Computed values

[r2SCAN+rVV10] a free-standing (011) film of 8 cation layers cut from polar orthorhombic (Pca21) ZrO2, polar axis c, at -3% biaxial strain, with 1 × (OH⁻ added on the positive face and H⁺ added on the negative face) per 36 Å² cell (remark: not checked against measurements; it may have no barrier to the lower form; only metastable): polar displacement in the film's middle as a share of the bulk's (along the bulk's direction) = 78 %, polar displacement of the cations relative to the anions in the film's middle (in-plane magnitude) = 0.104 Å, polar displacement of the cations relative to the anions in the film's middle (toward the positive face) = 0.223 Å